Simulation summary

Sc3HfAs4 (space group Cmmm) by DFT-r2SCAN -> V/N 20 Å3/atom
Tl3ICl2 (space group Immm) by r2SCAN+rVV10 -> principal EFG component Vzz at the I site 3.52 ×10²¹ V/m², I quadrupolar asymmetry parameter ηQ 0.69, modulus of the iodine nuclear quadrupole coupling e²Qq/h 58.6 MHz, highest I NQR frequency 16.3 MHz, principal EFG component Vzz at the Cl site 0.57 ×10²¹ V/m², Cl quadrupolar asymmetry parameter ηQ 0.74
FrK5F6 (space group C2/m) by DFT-r2SCAN -> me* 0.50 mₑ
NpPd3K2S6 (space group Fmmm) by DFT-r2SCAN -> total magnetic moment per atom 0.0 μB per atom
Tl2F3 (space group C2/m) by DFT-r2SCAN -> ΔE_hull 59 meV atom⁻¹, E_coh per atom 3.28 eV per atom, theoretical density 7.80 g/cc, E_form (SOC) -1.864 eV per atom
AuSc4PSe2 (space group P2/m) by DFT-r2SCAN -> C11 141 GPa, C12 49.0 GPa, C13 73.6 GPa, C22 151 GPa, C23 66.6 GPa, C33 122 GPa
KSmGeSe4 (space group P21) by r2SCAN+rVV10 -> Se 4p PDOS per atom integrated over occupied states 4.6, occupied Se 4p band center relative to the valence band maximum -1.83 eV
ZnPtPd (space group Pm) by DFT-r2SCAN -> E_f -0.5 eV per atom
CrIn2CsF6 (space group Pnnm) by DFT-HSE06 -> largest unsigned sphere-projected magnetic moment among chromium sites 2.45 μ_B
bismuth(III) oxide (space group Pbcn) by DFT-r2SCAN -> C44 10.2 GPa, C55 34.5 GPa, C66 36.2 GPa
Sn6Co4Zr (space group I-42m) by DFT-r2SCAN -> avg. Bader charge (Zr) 1.46 e, avg. Bader charge (Co) -0.54 e, avg. Bader charge (Sn) 0.11 e
Mo6AgSe6 (space group C2/m) by r2SCAN+rVV10 -> ρλ product along the least favorable axis 467 ×10⁻¹⁶ Ω m²
Zr3RhPt2ZnIn2 (space group Amm2) by DFT-r2SCAN -> C44 59.9 GPa, C55 76.5 GPa, C66 66.5 GPa
In3Ni2Zr3 (space group P-62m) by DFT-r2SCAN -> avg. Bader charge (Zr) 1.42 e, avg. Bader charge (Ni) -1.29 e, avg. Bader charge (In) -0.56 e
IrNb3 (space group Pm-3n) by DFT-r2SCAN -> bulk modulus K 234 GPa
zinc pyroarsenate (space group C2/m) by DFT-r2SCAN -> G 23.3 GPa, E 65.8 GPa, Poisson's ratio 0.41, theoretical density 4.99 g/cc, bulk modulus (K) 114 GPa, universal anisotropic index 31
Cs2LaNpSe4 (space group P-3m1) by DFT-HSE06 -> theoretical electronic band gap 1.3 eV
Ga3ZnLa2 (space group Fmmm) by DFT-r2SCAN -> principal EFG component Vzz at the Zn site 5.46 ×10²¹ V/m², Zn quadrupolar asymmetry parameter ηQ 0.07, modulus of the zinc nuclear quadrupole coupling e²Qq/h 16.1 MHz, highest Zn NQR frequency 4.83 MHz
FeMoGe (space group F-43m) by DFT-r2SCAN -> mean Bader atomic volume of molybdenum 15.0 Å3, mean Bader atomic volume of iron 12.3 Å3, mean Bader atomic volume of germanium 16.2 Å3
Y4SnCBi (space group Cmcm) by DFT-r2SCAN -> plasma frequency 2.33 eV, rms electron group velocity at EF 3.09 ×10⁵ m/s, ρλ 30.4 ×10⁻¹⁶ Ω m², lowest free-carrier plasma energy 2.30 eV, ωp,max 2.37 eV, product of resistivity and electron mean free path along the most favourable axis 29.2 ×10⁻¹⁶ Ω m²
Pd4Si (space group P4/nbm) by DFT-r2SCAN -> volume-specific absorption cross-section σ_abs/V of a small sphere in H₂O (400–700 nm) 21 μm²/μm³, volume-specific absorption cross-section σ_abs/V of a small sphere in H₂O (700–1350 nm) 4.7 μm²/μm³
Tl2KF8 (space group C2/m) by DFT-HSE06 -> theoretical electronic band gap 3.2 eV
PuUO5 (space group C2/c) by r2SCAN+U -> avg. Bader charge (U) 3.08 e, avg. Bader charge (Pu) 2.54 e, avg. Bader charge (O) -1.12 e
PdRh4Ru2 (space group R-3m) by DFT-r2SCAN -> CIELAB lightness L* 92, a* -1, b* coordinate in CIELAB colour space 3, colour coordinate C* (CIELAB) 3
TaNiAu (space group C2/m) by DFT-r2SCAN -> Ta 5d contribution to N(EF) in states per eV per Ta atom 0.95, Ni 3d contribution to N(EF) in states per eV per Ni atom 0.47, Au 5d contribution to N(EF) in states per eV per Au atom 0.072
silicon carbide (space group P63mc) by GW (G0W0@r2SCAN) -> theoretical electronic band gap 3.2 eV [measured: SiC (4H, P63mc): band gap 3.26 eV (indirect)]
ZnCo2 (space group I4/mmm) by DFT-r2SCAN -> imaginary part of the interband dielectric function at 0.5 eV 49, imaginary part of the interband dielectric function at 0.75 eV 28, imaginary part of the interband dielectric function at 1 eV 19, imaginary part of the interband dielectric function at 1.25 eV 20, imaginary part of the interband dielectric function at 1.5 eV 24, imaginary part of the interband dielectric function at 2 eV 23
AlZr2As (space group Amm2) by DFT-r2SCAN (remark: metallic, and in good metals electrons carry most of the heat) -> B/G 1.71, P-wave velocity VP 6.02 km/s, transverse sound velocity 3.45 km/s, average speed of sound 3.83 km/s, T_Debye 429 K, theoretical minimum κL 1.0 W/m-K
Zn6Sr2Si3 (space group P-62m) by DFT-r2SCAN -> E_f -0.3 eV per atom
C7H10BrNO4S (space group P-1) by r2SCAN+rVV10 shifted to the HSE06 gap -> long-wavelength index of refraction 1.71, ion-clamped dielectric constant 2.93, refractive index n (λ = 589 nm) 1.74, long-wavelength birefringence 0.279, optical anisotropy Δn (589 nm) 0.311, Abbe number 31
Ni2ErP2 (space group I4/mmm) by DFT-r2SCAN -> V/N 14 Å3/atom
AlCuLaSi2 (space group I-4m2) by DFT-r2SCAN -> theoretical electronic band gap 0.0 eV